When an O atom (neighbours Zn at 1.84 Å (which has 4 O), In at 2.04 Å (5 O), In at 2.05 Å (5 O)) in a-InGaZnO₄ at a low density of 4.75 g/cm³ (melt-quench model no. 1, without defects, 1 eV smearing, energy calibration from the experimental ZnO peak position) is calculated with r2SCAN with half a core hole (remark: such values missed their lab check; a learned potential made the glass), the rising-edge energy at 0.25 Mb in the O K-edge absorption spectrum is 531.34 eV, the normalized first moment of the O K-edge XAS spectrum over 528–548 eV is 538.91 eV, the O K-edge XAS peak position (1st of 3 peaks) is 534.8 eV, the energy of the 2nd of 3 maxima in the oxygen K-edge X-ray absorption spectrum is 540.0 eV and the energy of the 3rd of 3 peaks in the O K-edge XAS spectrum is 545.2 eV.
We ran r2SCAN + Boltzmann transport on SrNi₂Ge [P6₃/mmc, #194] (remark: this method missed its lab check) and found that its a-axis electron mean free path at 295 K, ρλ/ρph is 9.63 nm, its phonon-limited electron mean free path at 295 K along the c axis, calculated as ρλ divided by the phonon-limited resistivity is 7.98 nm, its current-weighted electron MFP along a at 295 K is 9.84 nm and its current-weighted average electronic mean free path in the c direction at 295 K is 10.3 nm.
We ran transition-state theory on RPBE//r2SCAN+rVV10 on the reaction CH3* + H* → CH4(g) (recombinative desorption) at two neighbouring rebonded atoms at a step's foot (Si-CH3 and Si-H) on Si(001)-(2×1) with SB steps having rebonded edges and Cl passivation away from the reaction site (in-plane supercell area 4.73 nm²) (remark: r2SCAN+rVV10 missed its lab check on barriers; a state with two lone dangling bonds may have a lower, spin-polarized form) and found that its log₁₀ of the first-order rate constant for barrier crossing at 400 °C, in s⁻¹ is -7.2, its log₁₀ of the first-order rate constant for barrier crossing at 600 °C, in s⁻¹ is -2.5, its log₁₀ of the first-order rate constant for barrier crossing at 800 °C, in s⁻¹ is 0.5 and its log₁₀ of the first-order rate constant for barrier crossing at 1000 °C, in s⁻¹ is 2.5.
When an isolated 0.94 nm thick (110) slab of tantalum metal [Im-3m, #229] (thickness of 4 atomic planes) is calculated with DFT (r2SCAN), the Fermi-level DOS per atom is 1.08 states/(eV atom).